Simulation summary

orthorhombic CrNiAuPd (Pmmm); RPA@PBEsol (remark: doubtful: it includes the strain energy of another functional's geometry); energy of mixing from CrAu2Pd and CrNi2Pd in the P4/mmm structure 11.25 meV/atom